{"formula": "W on diamond(110)", "xc": "r²SCAN with HSE06 band edges", "remark": "this method failed its lab check", "n-type barrier height [eV]": 4.26, "p-type barrier height [eV]": 1.04}
{"formula": "Fm-3m YH2(111) on R-3m MgCN2(01-12)", "xc": "r²SCAN+rVV10 with HSE06 band edges", "remark": "this method failed a lab check: a barrier's change between two metals on one substrate", "n-type barrier height [eV]": 1.38, "p-type barrier height [eV]": 3.64}
{"formula": "Im-3m Mo(110) on a Pa-3 RuS2(100) substrate", "xc": "r²SCAN+rVV10", "closest atomic contact across the interface [Å]": 2.37, "interface dipole Δ [eV]": 0.23}
{"formula": "CuAl/β-Ga2O3(001) contact", "xc": "r2SCAN", "γ_int [J/m2]": -2.10}
{"formula": "Y3Ge5/c-BN(001) contact", "xc": "r²SCAN with HSE06 band edges", "remark": "this method failed its lab check", "n-type barrier height [eV]": 3.56, "p-type barrier height [eV]": 2.23}
{"formula": "YGa/InAs(110) contact", "xc": "r²SCAN with HSE06 band edges", "remark": "this method failed its lab check", "n-type barrier height [eV]": -0.54, "p-type barrier height [eV]": 0.79}
{"formula": "Sr0.5Pb0.5Zr0.5Sn0.5O3/La0.5Bi0.5Sc0.5In0.5O3 on KTaO3(001)", "xc": "a dielectric-dependent hybrid + spin-orbit coupling", "ΔE_v (Sr0.5Pb0.5Zr0.5Sn0.5O3 relative to La0.5Bi0.5Sc0.5In0.5O3) [eV]": -0.231, "calculated band gap of Sr0.5Pb0.5Zr0.5Sn0.5O3 [eV]": 4.127, "calculated band gap of La0.5Bi0.5Sc0.5In0.5O3 [eV]": 4.046}
{"formula": "HfSi2/Si(110) contact, with As segregated at the interface", "xc": "r2SCAN", "γ_int [J/m2]": 1.08}